Calculated properties

Task: estimate the r²SCAN molecular dynamics result for a lattice B atom given an initial recoil energy in cubic boron nitride (BN) (F-43m) (bonded to 4 N, 184-atom cell at 0 K, kicked along [0.34 0.92 -1], 49° from pointing at a bonded neighbour, on a line that passes 0.6 Å from the B atom 2.5 Å ahead) (remark: not checked against measurements).
Answer: stored energy of the relaxed damage for a recoil energy of 74 eV 14.16 eV

Task: estimate the PBEsol on r²SCAN geometries result for a lattice O atom given an initial recoil energy in indium gallium zinc oxide (InGaZnO4) (layered, Ga/Zn-ordered structure, axes b < a < c, bonded to 3 In and 1 Zn, 182-atom cell at 0 K, kicked along [0.54 -0.85 1], 38° from pointing at a bonded neighbour, on a line that passes 0.7 Å from the O atom 4.7 Å ahead, one trajectory after a recoil of 18.8 eV) (remark: not checked against measurements).
Answer: stored energy of the relaxed damage 5.56 eV